Calculations on those unreacted Si-H bonds that were held in place (3 per cell) around the step O-H* + HfCl4 → O-HfCl3* + HCl on Si(100)-(2×1) surface made up of H–Si–Si–OH dimers with all OH groups on one side of the row (A_cell = 1.2 nm²) with finite-field PBEsol (remark: not checked against measurements; each bond is taken as a local mode) yield a total IR intensity of their stretching modes before the reaction step (electric field normal to the surface) of 43 km/mol.

With r²SCAN, we obtain for a Ga atom (bonded to 4 O; 2.57 Å from the defect) at an O vacancy (charge +2; the missing O was bonded to 3 In and 1 Ga; nearest metals In at 2.4 Å, In at 2.4 Å, In at 2.5 Å, Ga at 2.6 Å and Ga at 2.6 Å) in non-crystalline In–Ga–Zn oxide with [In]:[Ga]:[Zn] = 2:3:1 (remark: not checked against measurements; a learned potential made the glass; includes a lasting rearrangement of the glass; without the cell's charged background, about 0.2 eV higher per unit of positive charge; with the core hole its sign may differ) an initial-state gallium 1s core-electron binding energy minus its mean value in the film without defects of 0.12 eV and a Ga 1s BE shift (initial state only, same atom, defective minus pristine) of 0.36 eV.